Computed values

[transition-state theory on rev-vdW-DF2//r2SCAN+rVV10] amorphous SiO2 with 4.1 OH/nm², reaction O-H* + RuO4 → O-RuO3(OH)* at a full inhibitor layer of pivalic acid (bound by tBuCOOH + OH* → C5H9O2* + H2O; 2.8 per nm²), less one molecule per cell,, 10 Pa gas pressure, 1.45 nm² cell (remark: not checked against measurements; one patch of a glass that a learned potential made; the product can fall back, so it assumes a further step that takes 1 s; the slab has a lower form; with estimated vibrations): log10 of the net rate per site in s⁻¹ at 150 °C, ignoring competing reactions = -21.6, log10 of the net rate per site in s⁻¹ at 250 °C, ignoring competing reactions = -19.8, log10 of the net rate per site in s⁻¹ at 350 °C, ignoring competing reactions = -18.5
[rev-vdW-DF2] P in place of one Ru atom 2.3 Å below the stepped Ru(10-15) surface: P height above the topmost atoms of the clean surface = -2.39 Å, distance of P from the ideal lattice position = 0.13 Å, r(P–nearest Ru) = 2.43 Å, partial charge on P from Bader analysis = -0.12 e, maximum host-atom displacement Δr_max = 0.22 Å
[r²SCAN] Ce-doped polar orthorhombic (Pca2_1) ZrO2 with Ce on 12.5% of cation sites, the dopants filling adjacent cation planes normal to the polar phase's c axis in turn, zero stress, Zr28Ce4O64 supercell, homogeneous polarization switching via the tetragonal phase (remark: not checked against measurements): polarization switching barrier = 17.0 meV per formula unit, energy difference between the reversed and initial states at fixed dopant positions = 0.0 meV per formula unit, ferroelectric polarization Ps along c, half of the total reversal 2P_s = 44.7 μC cm⁻²
[PBEsol + Boltzmann transport with a constant mean free path] LiIrB [Fddd, No. 70], r2SCAN-relaxed structure, a < b < c (remark: the same calculation in r2SCAN missed its lab check): 295 K Hall concentration (unsigned, from the mean Hall coefficient) = 1.52 ×10²² cm⁻³, Hall mobility per nm of mean free path at 295 K = 0.739 cm²/(V s)
[r2SCAN on HSE06 geometries] 4H-silicon carbide [P63mc, No. 186], Ni_Si defect, polytype: 4H, charge: 0, electron spin: 1, site: hexagonal Si, symmetry: ~Cs: total spin-up minus spin-down population of the C atoms = 0.75 electrons, total spin-up minus spin-down population of the Ni atoms = 1.09 electrons, total spin-up minus spin-down population of the Si atoms = 0.15 electrons
[ωB97M-V//ωB97X-D3(BJ)] gaseous ZrFCl, name: chlorofluorozirconium (remark: the singlet is spin-contaminated, so the true gap is probably about twice this): electronic energy of the singlet state with respect to the triplet state = 0.11 eV
[optB88-vdW//rev-vdW-DF2] elementary step CF3C(O)2CHC(O)CF(O)O* + * → CF3C(O)2CHC(O)CFO* + O* on Cu(111) (remark: the same calculation in rev-vdW-DF2 missed its lab check): ETS − EIS, with the adsorbed reactant as initial state = 0.08 eV
[GGA-PBEsol] lanthanum-doped wurtzite Al0.67Sc0.33N (16.7% of cation sites), (0001) film, biaxial strain ε = 0%, one Al24Sc16La8N48 quasirandom cell, lowest-lying unconstrained +P to −P path found, 48 f.u. (remark: not checked against measurements): polarization switching barrier = 32.4 meV per formula unit
[r²SCAN] LuNiBC [P4/nmm, No. 129], DFT-r2SCAN optimised crystal structure: G/A (ballistic) across (001) = 0.346 ×10¹⁵ S/m², G/A (ballistic) across (100) = 0.287 ×10¹⁵ S/m², G/A (ballistic) across (110) = 0.311 ×10¹⁵ S/m², G/A (ballistic) across (101) = 0.304 ×10¹⁵ S/m², G/A (ballistic) across (111) = 0.316 ×10¹⁵ S/m²
[GGA-PBEsol] hcp lead, DFT-r2SCAN optimised crystal structure: ρλ along the a axis at constant λ = 8.98 ×10⁻¹⁶ Ω m², ρ₀λ product along c (constant mean free path approximation) = 7.92 ×10⁻¹⁶ Ω m², resistivity times electron mean free path (same λ for all states, from the directional mean of the conductivity) = 8.60 ×10⁻¹⁶ Ω m²
[rev-vdW-DF2] the reaction CH2NH* → CH2* + NH* on Si/Ti-terminated C54-TiSi2(131) (axes a < b < c) (remark: this method missed its lab check): ETS − EIS, with the adsorbed reactant as initial state = 1.16 eV, apparent activation energy relative to the gas-phase reactant = -1.10 eV
[r2SCAN-D4//ωB97X-D3(BJ)] gas-phase EI fragmentation pathway CrOF + e⁻ → CrF + O⁺ + 2e⁻ (remark: not checked against measurements): thermochemical threshold Eth(0 K) = 19.06 eV
[r²SCAN] AlAs (aluminum arsenide) [F-43m, No. 216], (110) slab, Al site 2.13 Å under the highest surface atom, optimized 1×1 slab, 18.1 Å thick, cut between layers with spacing d = 2.01 Å, Al + As termination at both top and bottom: z − z_bulk (z along the outward surface normal) = 0.09 Å, displacement parallel to the surface from the ideal bulk site = 0.02 Å, net Bader charge = 1.99 e, closest Al-As contact = 2.462 Å
[optB88-vdW//rev-vdW-DF2] CH3CH_ad → CH3C_ad + H_ad on δ-Ni2Si (100) (Ni-terminated, axes b < a < c) (remark: the same calculation in rev-vdW-DF2 missed its lab check): ETS − EIS, with the adsorbed reactant as initial state = 0.84 eV
[rev-vdW-DF2] overlayer of NO on Si-terminated NbSi2(10-12), simulation cell of 1.53 nm² in the surface plane (remark: the surface itself rearranges; at best metastable in rev-vdW-DF2; lies above a mixture of thinner and denser layers in rev-vdW-DF2): electron work function at a surface coverage of 9.1 nm⁻² = 5.94 eV, average QTAIM (Bader) charge per adsorbate at 9.1 nm⁻² = -1.63 e
[r2SCAN+rVV10] t-phase ZrO2 (P42/nmc) with 12.5% La (cation-site basis) and 3.12% compensating O vacancies (O-site basis), fully relaxed Zr28La4O62 supercell, one special quasi-random structure (remark: not checked against measurements): computed energy band gap (counting any defect levels) = 4.31 eV